Simulation summary

r2SCAN+rVV10 gives a neutral Ge vacancy (V$_\text{Ge}$) (site 6 of 8) in TaMo$_2$RuGe$_8$ (Pm, #6) (vs. pure elements, 24 atoms/cell) a formation enthalpy of 1.68 eV.